Simulation summary

AM05 gives ZrNbCN (No. 51) a density of states within about 0.2 eV of the Fermi level of 0.241 states/eV per atom. HISS+SOC predicts that LaAg₃Si₂ (No. 65) (cell parameters taken from LaAg₃Al₂) has a density of states within about 0.2 eV of the Fermi level of 0.327 states/eV per atom. revTPSS predicts that BaLuPd₂P₂ (No. 164) has a density of states within about 0.2 eV of the Fermi level of 0.290 states/eV per atom. DFT (LDA) predicts that LiAl₃ (No. 65) has a density of states within about 0.2 eV of the Fermi level of 0.384 states/eV per atom and a mean Fermi velocity of 10.81 10⁵ m/s. DFT-HSE06 predicts that omega-Ti has a density of states within about 0.2 eV of the Fermi level of 0.421 states/eV per atom and a mean Fermi velocity of 2.190 10⁵ m/s. DFT-r2SCAN gives Pt₂CdGa (No. 123) a density of states within about 0.2 eV of the Fermi level of 0.287 states/eV per atom, a shear modulus (Hill average) of 42.72 GPa, a Young's modulus (Hill average) of 118.4 GPa, an elastic constant C11 of 229.8 GPa, an elastic constant C12 of 124.6 GPa and an elastic constant C13 of 156.3 GPa. DFT (LDA) predicts that VSi₂ (No. 70) (under biaxial strain of -1% in the (100) plane) has a density of states within about 0.2 eV of the Fermi level of 0.496 states/eV per atom. r²SCAN+rVV10 gives Ge₂S₂SeTe (No. 156) a density of states within about 0.2 eV of the Fermi level of 0.390 states/eV per atom, a shear modulus (Hill average) of 9.92 GPa, a Young's modulus (Hill average) of 27.39 GPa, an elastic constant C11 of 92.29 GPa, an elastic constant C12 of 72.56 GPa and an elastic constant C13 of 13.88 GPa. PBEsol+SOC predicts that VWB4 (Immm) has a density of states within about 0.2 eV of the Fermi level of 0.455 states/eV per atom. DFT-r2SCAN predicts that Sr₂MnO₃ (No. 71) has a density of states within about 0.2 eV of the Fermi level of 0.105 states/eV per atom, a spin polarisation near the Fermi level of 5.20 % and a largest spin moment on one atom of 3.217 μB. DFT-HSE06 predicts that RuLiO₃ (No. 47) (cell parameters taken from RuAgO₃) has a density of states within about 0.2 eV of the Fermi level of 0.224 states/eV per atom. DFT-r2SCAN gives RhPd₃Zn₄ (No. 123) a density of states within about 0.2 eV of the Fermi level of 0.221 states/eV per atom. DFT-r2SCAN gives TaPdGe₂ (No. 129) a density of states within about 0.2 eV of the Fermi level of 0.511 states/eV per atom. N12 predicts that Ti₂AlSi (No. 123) has a density of states within about 0.2 eV of the Fermi level of 0.632 states/eV per atom, a mean Fermi velocity of 4.804 10⁵ m/s, a shear modulus (Hill average) of 91.61 GPa, a Young's modulus (Hill average) of 223.3 GPa, an elastic constant C11 of 201.5 GPa and an elastic constant C12 of 103.3 GPa. DFT-r2SCAN gives Hf₃Si (No. 221) (remark: doubtful) a density of states within about 0.2 eV of the Fermi level of 0.671 states/eV per atom. OFR2 gives Sr₂Li₂CoO₂S₂ (No. 139) a density of states within about 0.2 eV of the Fermi level of 0.251 states/eV per atom, a spin polarisation near the Fermi level of -63.28 % and a largest spin moment on one atom of 1.318 μB.